Computed values

HSE12s predicts that I substituting for S (site 1 of 3) in TaMoS3Se in Cm (1 in 18) has an average DOS within approximately ±0.4 eV of the Fermi level of 0.339 states/eV per atom.
vdW-DF-cx predicts that a sheet of Hf3TiS3Se5 has an ionisation energy of 5.8 eV.
AK13 predicts that the neutral point defect V<sub>As</sub> (site 2 of 2) in Al<sub>3</sub>As<sub>2</sub>Sb in P6<sub>3</sub>mc (48-atom cell) (remark: doubtful) has a calculated widest gap in the density of states around E<sub>F</sub> of 0.203 eV.
HSE gives the (001) surface plane of WUC<sub>2</sub> in Pnma (11.0 Å film) a vacuum work function of 5.0 eV.
r²SCAN predicts that the neutral point defect Ni<sub>Fe</sub> in Ni<sub>5</sub>Pd<sub>2</sub>Fe in Pbam (32-atom cell) has an average DOS within approximately ±0.4 eV of the Fermi level of 0.950 states/eV per atom, a spin polarization near the Fermi level of -70.65 %, a total magnetic moment per cell of 28.93 μ_B and a largest atomic spin magnetic moment of 3.318 μ_B.
DFT-LDA predicts that the neutral point defect Ba<sub>i</sub> in Sc<sub>2</sub>Ba<sub>3</sub>O<sub>7</sub> in I4/mmm (24-atom cell, from the pure elements) (remark: doubtful: it includes the strain energy of another functional's geometry) has a defect formation enthalpy ΔH<sub>f</sub> of -3.8 eV.
optPBE-vdW predicts that CuFrAs in C2/m has an average DOS within approximately ±0.2 eV of the Fermi level of 0.676 states/eV per atom.
vdW-DF2 gives the neutral point defect V<sub>Co</sub> in Al<sub>4</sub>CoTi in Amm2 (36-atom cell, from the pure elements) (remark: doubtful: it includes the strain energy of another functional's geometry) a defect formation enthalpy ΔH<sub>f</sub> of 1.2 eV.
GGA-PBEsol gives the (100) surface plane of Cu<sub>8</sub>As in I4/mmm (7.7 Å film) (remark: doubtful) a vacuum work function of 4.5 eV.
HSEsol predicts that the neutral point defect V<sub>In</sub> in InScYN<sub>3</sub> in Imm2 (30-atom cell) (remark: doubtful: the moment doesn't fit the electron count, so bands are partly filled on this k-mesh) has a calculated widest gap in the density of states around E<sub>F</sub> of 1.658 eV, a calculated energy gap between occupied and unoccupied states of 0.000 eV, a total magnetic moment per cell of 2.011 μ_B and a largest atomic spin magnetic moment of 0.394 μ_B.
WC gives the (101) surface plane of NiV in P4/nmm (10.3 Å film) a vacuum work function of 4.4 eV.
DFT-LDA gives the point defect Ba<sub>Rb</sub> in AuKRbSb in P2<sub>1</sub>/m (1 in 8) (remark: doubtful: it includes the strain energy of another functional's geometry) a substitution energy of -0.3 eV.
HSE gives Ac<sub>2</sub>O<sub>3</sub> in P-3m1 a cell parameter a of 4.077 Å and a unit-cell parameter c of 6.320 Å. Measurements on it find a = 4.08, c = 6.3 Å (hexagonal).
r²SCAN predicts that the point defect Cd<sub>Li</sub> in antifluorite Li<sub>2</sub>S in Fm-3m (1 in 32) has a calculated widest gap in the density of states around E<sub>F</sub> of 3.077 eV and a calculated energy gap between occupied and unoccupied states of 0.523 eV.
HISS+SOC predicts that CrMoWC<sub>3</sub> in P3m1 has an average DOS within approximately ±0.4 eV of the Fermi level of 0.142 states/eV per atom.
N12-SX gives the (100) surface plane of PbCs<sub>2</sub>F<sub>2</sub>Cl<sub>2</sub> in I4/mmm (12.2 Å film) a conduction band minimum below the vacuum level of 1.1 eV.
GGA-PBEsol predicts that the (10-10) surface plane of Hf<sub>2</sub>As in P-62m (18.7 Å film) has a vacuum work function of 4.0 eV.
PET-OMAD-S+D3(BJ) (machine-learned potential) predicts that Al2SeSTe in Cc has a G<sub>H</sub> of 22.01 GPa, a Young's modulus (Voigt–Reuss–Hill average) of 52.99 GPa, a maximum zone-centre vibrational frequency of the computational cell of 465.6 cm⁻¹, an E<sub>mix</sub> (ref. Al<sub>2</sub>Se<sub>2</sub>Te and Al<sub>2</sub>S<sub>2</sub>Te, both I41md) of -0.268 meV atom⁻¹, a ν<sub>H</sub> of 0.204 and a longitudinal wave velocity of the polycrystalline aggregate of 3.882 km s⁻¹.
r²SCAN gives a neutral Rh vacancy (site 2 of 2) in NbFeRh6 in P4/mmm (32-atom cell, from the pure elements) a defect formation enthalpy ΔH<sub>f</sub> of 2.5 eV.
PBE0 gives K<sub>2</sub>H<sub>2</sub>SSe in P-1 a strong-absorption onset (α = 10 μm⁻¹) of 5.686 eV, a reflectance (589 nm) of 6.899 %, a refractive index at 589 nm of 1.712, an extinction coefficient at 589 nm of 0.000, a refractive index at 193 nm of 2.074 and an extinction coefficient at 193 nm of 0.812.
MACE-MPA-0 (machine-learned potential) predicts that the neutral point defect V<sub>Ag</sub> in AgCa<sub>2</sub> in I4/mcm (24-atom cell, Ag-rich) has a defect formation enthalpy ΔH<sub>f</sub> of 1.0 eV.
r²SCAN gives SnPb<sub>4</sub>Se<sub>2</sub>Te<sub>3</sub> in Cm (remark: doubtful) an electron effective mass m* of 0.16 mₑ.
r2SCAN+rVV10 gives the neutral point defect Te<sub>i</sub> in La<sub>2</sub>PTe in R3m (28-atom cell) an average DOS within approximately ±0.4 eV of the Fermi level of 0.419 states/eV per atom.
r²SCAN gives IrMnCaGe<sub>2</sub> in I-4m2 a ΔH<sub>f</sub> of -0.6 eV/atom.
GGA-PBEsol gives the point defect P<sub>S</sub> (site 2 of 3) in ordered Cd<sub>0.6</sub>Zn<sub>0.4</sub>S in C2 (6.67% P) a calculated widest gap in the density of states around E<sub>F</sub> of 1.185 eV and a calculated energy gap between occupied and unoccupied states of 0.000 eV.
HSE gives the (010) surface plane of CaRbBrI<sub>2</sub> in P2<sub>1</sub>/m (6.9 Å film) a conduction band minimum below the vacuum level of 2.2 eV.
HISS predicts that the (100) surface plane of Ag<sub>2</sub>BaBSe<sub>4</sub> in I-42m (17.0 Å film) has an average DOS within approximately ±0.2 eV of the Fermi level of 0.290 states/eV per atom.
GGA-PBEsol predicts that the (010) surface of Sr2Ni2As2N in C2/m (5.9 Å film) has a γ<sub>surf</sub> of 1.1 J/m2.
HISS predicts that Zn<sub>2</sub>AuCu<sub>5</sub>Y<sub>8</sub> in I4/mmm (remark: doubtful: it includes the strain energy of another functional's geometry) has an E<sub>mix</sub> (ref. Y<sub>4</sub>Au<sub>3</sub>Zn and Y<sub>4</sub>Cu<sub>3</sub>Zn, both P4/mmm) of -1.912 meV atom⁻¹.
HSE12 predicts that ordered CdS<sub>0.875</sub>Se<sub>0.125</sub> in R3m has a calculated widest gap in the density of states around E<sub>F</sub> of 1.982 eV and a calculated energy gap between occupied and unoccupied states of 1.982 eV.
SCAN+rVV10 gives a neutral O vacancy (site 2 of 2) in ScSi2TaO8 in I-4 (24-atom cell, from the pure elements) (remark: doubtful: it includes the strain energy of another functional's geometry) a defect formation enthalpy ΔH<sub>f</sub> of 6.1 eV.
GGA-PBEsol predicts that Ru2IrRhCo in C2/c has a mass density of 14.29 g cm⁻³, a mean nearest-neighbour distance of 2.532 Å, a cell parameter a of 4.560 Å, a lattice constant b of 13.15 Å, a unit-cell parameter c of 4.560 Å and a conventional unit cell angle β of 109.0 degrees.